Calculated properties

- ordered BaHf0.5Ti0.5O3 (Fm-3m, cubic): GGA-PBE density 7.169 g/cm³, mean distance to the nearest neighbour 2.194 Å, lattice constant a 8.209 Å, mean distance from the Hf site to its 6 nearest neighbours 2.099 Å